Simulation summary

| compound | symmetry | method | reflectance (450 nm) [%] | reflectance (550 nm) [%] | reflectance (633 nm) [%] | reflectance (650 nm) [%] |
|---|---|---|---|---|---|---|
| Sr₄AgAuN₂ | No. 38 | r2SCAN | 39 | 43 | 46 | 46 |
| ScTiPd₄Al₂ | No. 123 | r2SCAN | 38 | 45 | 51 | 51 |